Calculated properties

* loss of one H atom from adsorbed CH3CHCH2N(CH3)CH3 to the surface, forming CH3N(CH3)CH2CHCH2* and H*, on Al-terminated CuAl2(001) (θ phase): rev-vdW-DF2 (remark: not checked against measurements) reaction energy relative to isolated adsorbed species, without coadsorbate interactions 0.43 eV
* 4H-SiC(000-1), otherwise H-terminated, reaction Cl* + H* → HCl(g) (recombinative desorption) at two neighbouring top atoms (C-Cl and C-H), in-plane supercell area 0.98 nm²: RPBE//r2SCAN+rVV10 (remark: not checked against measurements; its electronic state is in doubt) energy change of reaction up to the adsorbed products 3.06 eV, E_des of the gaseous product -0.07 eV
* reaction H2* + Cl* → HCl* + H* on Si-terminated TaSi2(10-12): RPBE//rev-vdW-DF2 (remark: not checked against measurements) reaction energy relative to isolated adsorbed species, without coadsorbate interactions 0.69 eV
* reaction between surface-bound PtF6 and SiH3 yielding PtF5 and SiH3F adsorbates on the Si-terminated (011) face of PtSi (axes chosen so that b < a < c): r2SCAN+rVV10//rev-vdW-DF2 (remark: this method puts whole depositions too far uphill) reaction energy relative to isolated adsorbed species, without coadsorbate interactions -0.98 eV
* otherwise H-covered Si(001)-2×1, with one Sn atom in the nearest like top site that isn't bonded to the site, reaction Cl* + H* → HCl(g) (recombinative desorption) at the two atoms of one dimer (Si-Cl and Si-H), 2.36 nm² cell: HSE06-D3(BJ)//r2SCAN+rVV10 (remark: not checked against measurements) reaction energy including product desorption 3.03 eV
* clean (111) facet of Cu, reaction [C2H3O2]* + Hf(MeCp)2Me(OMe) → Me* + [C2H3O2]Hf(MeCp)2(OMe)* (Hf(MeCp)2Me(OMe) = methoxo(methyl)bis(methylcyclopentadienyl)hafnium) at a full inhibitor layer of acetic acid (bound by AcOH → C2H3O2* + ½ H2; 6.7 per nm²), less one molecule per cell,, in-plane cell area 1.48 nm²: rev-vdW-DF2//r2SCAN+rVV10 (remark: not checked against measurements) reaction energy from the separated reactants to the adsorbed products -0.83 eV
* H-covered Ge(111), reaction BH3(g) + H* → BH2* + H2(g) (exchange with a surface group; the two bonds swap partners) at a surface Ge atom, 1.25 nm² cell: rev-vdW-DF2//r2SCAN+rVV10 (remark: not checked against measurements) reaction energy ΔE, separated reactants → separated products -0.11 eV
* reaction Co(acac)3* + H* → Co(acac)2* + Hacac* on Si-terminated CoSi2(111), Hacac: acetylacetone (enol), acac: acetylacetonate: optB88-vdW//rev-vdW-DF2 (remark: this method puts whole depositions too far uphill) reaction energy relative to isolated adsorbed species, without coadsorbate interactions -0.60 eV
* clean (0001) facet of Ru, reaction RuO4 → RuO3* + O* at a full inhibitor layer of butanal (bound by butanal → C4H7O* + ½ H2; 3.8 per nm²), in-plane cell area 1.57 nm²: optB88-vdW//r2SCAN+rVV10 (remark: not checked against measurements; the inhibitors move aside, over an unknown barrier) reaction energy from the separated reactants to the adsorbed products -3.35 eV
* the reaction COOH* → CO* + OH* on Ni(111): RPBE//rev-vdW-DF2 (remark: not checked against measurements) reaction energy relative to isolated adsorbed species, without coadsorbate interactions -0.88 eV
* surface reaction Ta(CH3O)3N(ads) → Ta(CH3O)3(ads) + N(ads) on ε-TaN(10-11) with N termination: optB88-vdW//rev-vdW-DF2 (remark: this method puts whole depositions too far uphill) reaction energy relative to isolated adsorbed species, without coadsorbate interactions 0.75 eV
* surface step CH2CH* + O* → CH2C* + OH* on the (110) face of tungsten: rev-vdW-DF2 (remark: not checked against measurements) reaction energy relative to isolated adsorbed species, without coadsorbate interactions 1.09 eV
* SiCl2N(CH3)2* dissociation to N(CH3)2* + SiCl2* on Mo3Si(110)-Si: r2SCAN+rVV10//rev-vdW-DF2 (remark: not checked against measurements) reaction energy relative to isolated adsorbed species, without coadsorbate interactions 0.43 eV
* non-crystalline SiO2 with 4.1 surface OH groups per square nanometer, reaction [C4H7O2]* + Ru(EtCp)2 → EtCp* + [C4H7O2]Ru(EtCp) (Ru(EtCp)2 = bis(ethylcyclopentadienyl)ruthenium) at a full inhibitor layer of butanoic acid (bound by nPrCOOH + OH* → C4H7O2* + H2O; 3.4 per nm²), in-plane cell area 1.45 nm²: HSE06-D3(BJ)//r2SCAN+rVV10 (remark: not checked against measurements; one patch of a glass that a learned potential made; the by-product is still bonded; the slab has a lower form) reaction energy to the intermediate prior to byproduct loss, referenced to infinitely separated reactants 2.45 eV
* the reaction CH3C(O)CHCHCHC* + O* → CH2C(O)CHCHCHC* + OH* on Rh(211): optB88-vdW//rev-vdW-DF2 (remark: not checked against measurements) reaction energy relative to isolated adsorbed species, without coadsorbate interactions 0.01 eV
* a-Si3N4 with 4.3 NH2/nm² and 4.3 NH/nm², reaction [C2H3O2]* + RuCpEt(CO)2 → [C2H3O2]Ru(C5H5)Et(CO)* + CO (RuCpEt(CO)2 = dicarbonyl(cyclopentadienyl)(ethyl)ruthenium) at a full inhibitor layer of acetic acid (bound by AcOH + NH2* → C2H3O2* + NH3; 4.3 per nm²), in-plane cell area 1.16 nm²: optB88-vdW//r2SCAN+rVV10 (remark: not checked against measurements; its edge-sharing tetrahedra may be unusually reactive; one patch of a glass that a learned potential made; the separated products may be too high; the slab has a lower form) overall reaction energy, separated reactants to separated products 1.04 eV
* Si(100)-(2×1) slab fully H-capped at the dimers, one H per dimer atom, etch step (*Si)2SiF2 → the surface without it + SiF2(g) (SiF2 leaving; once the site has reacted with 1 HF), 1.18 nm² slab cell: RPBE//r2SCAN+rVV10 (remark: r2SCAN+rVV10 missed its lab check on desorption) net reaction energy after product desorption 2.39 eV
* reaction Si2H6* → 2 SiH3* on Si-terminated NiSi2(111) precovered with 3.3 acac per nm², 1.54 nm² cell, acac: acetylacetonate: optB88-vdW//rev-vdW-DF2 (remark: not checked against measurements) reaction energy relative to isolated adsorbed species, without coadsorbate interactions -0.62 eV
* surface step CH2C(O)CHCHCH* + O* → CH2C(O)CHCCH* + OH* on the (110) face of molybdenum: optB88-vdW//rev-vdW-DF2 (remark: not checked against measurements) reaction energy relative to isolated adsorbed species, without coadsorbate interactions 0.70 eV
* Si28B6P4O75 glass (a borophosphosilicate with Si, B and P in the atomic proportions 14:3:2), reaction P-O + H2 → P-H + H-O of one molecule with one P-O bond, 3 typical bonds, averaged: r2SCAN+rVV10 (remark: this method missed its lab check on reaction energies; the glass is a bond-switching model) reaction energy ΔE referenced to the isolated molecule and the bare glass, negative if favorable 0.39 eV
* SiHOH* → OH* + SiH* on Ru/Si-terminated RuSi(110) with the CsCl structure: rev-vdW-DF2 (remark: not checked against measurements) reaction energy relative to isolated adsorbed species, without coadsorbate interactions 0.84 eV
* vitreous La2Si2O7, reaction Si-O + H2O → Si-OH + H-O of one molecule with one Si-O bond, at a representative 1.6 Å Si–O bond, with the attacked Si coordinated by 4 O, and the leaving O by 1 Si and 2 La at 124° and 134° to that bond: rev-vdW-DF2 on r2SCAN+rVV10 geometries (remark: the same calculation in r2SCAN+rVV10 missed its lab check on reaction energies; a learned potential made the glass; other bonds change too; the search is unsure in glasses with a metal) reaction energy ΔE referenced to the isolated molecule and the bare glass, negative if favorable 0.43 eV
* reaction TiCpCl2* + AlH(CH3)2Cl* → Ti(CH3)CpCl2* + AlH(CH3)Cl* on Al-terminated Al3Ti(110): r2SCAN+rVV10//rev-vdW-DF2 (remark: this method puts whole depositions too far uphill; may include the slab's own magnetism) reaction energy relative to isolated adsorbed species, without coadsorbate interactions 0.83 eV
* surface reaction NH3* → NH2* + H* on the (111) face of iridium at an initial methylcyclopentadienyl (MeCp) coverage of 1.2 nm⁻², slab cell with a surface area of 1.61 nm²: RPBE//rev-vdW-DF2 (remark: not checked against measurements) reaction energy relative to isolated adsorbed species, without coadsorbate interactions 0.48 eV